DFT results

underdense amorphous InGaZnO4 of density 4.75 g/cm³, O atom (bonded to 1 In and 2 Ga; 2.78 Å from the defect) at an O vacancy holding one H (charge +1; as H on metal; the missing O was bonded to 1 Ga and 3 Zn; nearest metals Ga at 1.7 Å, Zn at 2.0 Å, Zn at 2.3 Å, Zn at 2.6 Å and Ga at 3.8 Å); DFT (r2SCAN) (remark: not checked against measurements; a learned potential made the glass; without the cell's charged background, about 0.2 eV higher per unit of positive charge; with the core hole its sign may differ); initial-state oxygen 1s core-electron binding energy minus its mean value in the film without defects 0.45 eV; defect-induced initial-state shift in the O 1s binding energy of the same atom 0.12 eV